First-principles data

compound	case	theory	remark	bond length O-Si [Å]	bond length O-Al (to the adsorbate) [Å]
amorphous SiO2 with 4.1 OH groups/nm²	surface O atom (bonded to Si, and to Al of the adsorbate; 2.2 Å below the adsorbate-free surface's top heavy atom) beside reacted AlHMe2 (split into C2H6Al (on O) and H (on Si)), adsorption density 0.69 nm⁻²	r2SCAN+rVV10	one small patch, and a learned potential made the glass; the surface is metastable, as it has a lower form; other products may be lower	1.60	1.77